formula & space group & functional & magnetic moment [Bohr magnetons per atom] \\
\hline
NbVP (niobium vanadium phosphide) & No. 62 & r2SCAN & 0.0 \\
GaAl2N3 (gallium aluminum nitride) & No. 36 & r²SCAN+rVV10 & 0.0 \\
ZnIn2TeS3 & P2/m & r²SCAN+rVV10 & 0.0 \\
Mg3GaN (magnesium gallium nitride) & No. 221 & r2SCAN & 0.0 \\